Calculated properties

tetragonal Zn$_2$TeSe (I$\bar{4}$2d) was studied in r²SCAN+rVV10, where its energy of formation equals -0.67 eV per atom.
CaFe5O7 (Cmcm) was studied in r²SCAN+U, where its energy of formation equals -1.82 eV per atom.
Within r2SCAN meta-GGA, C-type Y$_2$O$_3$ is found to have an energy of formation of -3.87 eV per atom. Measurements on it find a formation enthalpy of -1905.3 kJ/mol (298 K).
Within r2SCAN meta-GGA, a chemically disordered alloy of Zn$_{0.5}$Mg$_{0.5}$GeP$_2$ (I$\bar{4}$2d) is found to have an energy of formation of -0.33 eV per atom.